First-principles data

HSE06 predicts that an O–Ge defect pair (O_{i}–Ge_{Ga}) in β-gallium oxide [C2/m] (charge-state-specific ground-state geometry) (remark: it may have changed its form; not checked against measurements) has a change in formation energy at -2% biaxial strain in the (001) plane (charge -1, Fermi level at the valence band top) of 146 meV.
PBEsol predicts that a S dopant on a Ni site (SNi) in NiSi2 (nickel disilicide) [Fm-3m] (remark: it may have changed its form; not checked against measurements) has a change in formation energy at -2% biaxial strain in the (001) plane of 209 meV.